monoclinic Ba₄Pt [P2/m, #10], (10-1)-oriented surface, top layer Ba, then Ba by r2SCAN+rVV10 → specific surface energy 0.41 J m-2
monoclinic BaSn(AsO₄)₂ [C2/m, #12], (001)-oriented surface, top layer a half-occupied layer of Ba, then O by r2SCAN meta-GGA → specific surface energy 0.74 J m-2
cubic ordered Hg₀.₇₅Cd₀.₂₅Te [P-43m, #215], (100)-oriented surface, top layer a half-occupied layer of Hg, then 2 Te by r2SCAN+rVV10 → specific surface energy 0.23 J m-2
monoclinic barium divanadate [C2/m, #12], (010)-oriented surface, top layer Ba, then 2 O by r2SCAN meta-GGA → specific surface energy 0.49 J m-2